{"compound": "indium (In)", "system": "(110)-oriented slab, around 13 angstroms thick, outermost indium swapped out for tungsten", "method": "LDA", "DOS within ~0.2 eV of EF [states/eV per atom]": 1.153}
{"compound": "InGaSSe", "system": "sheet", "method": "PBEsol", "remark": "doubtful", "ionization potential (IP) [eV]": 6.39}
{"compound": "RuNiAl2(110) surface", "space_group": "P4/mmm, No. 123", "system": "6.3 Å thick film", "method": "PBE", "DOS within ~0.2 eV of EF [states/eV per atom]": 0.481}
{"compound": "fcc cobalt", "system": "iron substitutional, 1 of 27 replaced", "method": "PBEsol", "unit-cell parameter a [Å]": 3.473, "avg. dopant–NN distance (12 neighbors) [Å]": 2.469, "lattice volume change on a per-atom basis [%]": 0.318}
{"compound": "lutetium fluoride (LuF3)", "space_group": "P-3m1, No. 164", "system": "(10-10) slab, 13.2 Å thick film", "method": "PBEsol", "remark": "doubtful", "calculated band-gap energy [eV]": 7.06}
{"compound": "BiVSe4", "space_group": "P2/m, No. 10", "system": "2D form, 2 ML", "method": "LDA", "calculated band-gap energy [eV]": 0.00}
{"compound": "Ge6Si", "space_group": "P1", "system": "Ga substituting for Ge (site 1 of 12), 1 in 24", "method": "r2SCAN", "remark": "doubtful: it includes the strain energy of another functional's geometry", "substitution energy E_sub [eV]": 0.21}
{"compound": "CuPt-ordered GaAs0.5Sb0.5(11-20) surface", "space_group": "R3m, No. 160", "system": "6.3 Å thick film", "method": "PBEsol", "WF [eV]": 4.80}
{"compound": "ordered Cs0.25K0.75Cl", "space_group": "Pm-3m, No. 221", "system": "neutral chlorine monovacancy (next to 6 K), calculated in a cell of 32 atoms", "method": "PBE+D3", "total spin moment ms of the cell [μB]": 1, "maximum local spin moment [μB]": 0.203}
{"compound": "SnBiSbS4", "system": "2D form", "method": "PBE", "calculated max. energy gap near EF [eV]": 0.672, "calculated HOMO-LUMO energy gap ΔEHL [eV]": 0.672}
{"compound": "La2SSe2(11-20) surface", "space_group": "P-6m2, No. 187", "system": "9.3 Å thick film", "method": "r2SCAN", "conduction band minimum below the vacuum level [eV]": 2.51}
{"compound": "BeZnO2(110) surface", "space_group": "I-42d, No. 122", "system": "6.1 Å thick film", "method": "PBE", "E_surf [J m-2]": 1.02}
{"compound": "theta-tantalum nitride(11-20) surface", "system": "5.9 Å thick film", "method": "PBEsol", "average nearest-neighbor distance ⟨dNN⟩ [Å]": 2.102, "separation of the film's two opposite outermost atomic planes [Å]": 4.178, "minimum distance between any two atoms [Å]": 2.046}
{"compound": "InSb", "space_group": "Pa-3", "system": "(001) surface, 11.9 Å film", "method": "r2SCAN", "conduction band minimum below the vacuum level [eV]": 4.17, "measured": "InSb (F-43m): electron affinity = 4.59 eV (300 K)"}
{"compound": "Au3Cu3Sn2", "space_group": "Amm2, No. 38", "method": "PBEsol", "unit-cell parameter a [Å]": 4.339, "b [Å]": 6.051, "unit-cell parameter c [Å]": 10.08}
{"compound": "Ta5In3", "space_group": "Im-3m, No. 229", "method": "PBEsol", "DOS within ~0.4 eV of EF [states/eV per atom]": 0.981}